tetragonal HfAg (P4/nmm, tetragonal) by HSE06 => DOS near EF (about ±0.2 eV) 0.408 states/eV per atom, avg. Fermi velocity vF 5.897 10⁵ m/s
monoclinic Sc3Au2Al4 (C2/m, monoclinic) by r2SCAN-L => DOS near EF (about ±0.2 eV) 0.606 states/eV per atom
cubic HfRu3C (Pm-3m, cubic) by LAK => DOS near EF (about ±0.2 eV) 0.260 states/eV per atom
orthorhombic TiPtCoCu (Pmmm, orthorhombic) by PBEsol => DOS near EF (about ±0.2 eV) 0.253 states/eV per atom, avg. Fermi velocity vF 3.365 10⁵ m/s
NpAsTe (P4/nmm) by r2SCAN+SOC => DOS near EF (about ±0.2 eV) 0.931 states/eV per atom, maximum local spin moment 3.441 μ_B, maximum absolute local orbital moment 2.011 μ_B
In2Al2NAs3 (Pmm2), +2% uniaxial strain along [001] by revTPSS => DOS near EF (about ±0.2 eV) 0.033 states/eV per atom
Ni2SiGe (Fm-3m), at 4 GPa by LDA => DOS near EF (about ±0.2 eV) 0.362 states/eV per atom, avg. Fermi velocity vF 6.672 10⁵ m/s
BaPtSi3 (I4mm), -1.5% biaxial strain in the (001) plane by PBEsol => DOS near EF (about ±0.2 eV) 0.312 states/eV per atom, E_strain 5.168 meV per atom, average in-plane normal stress (+ tensile, − compressive) -3.055 GPa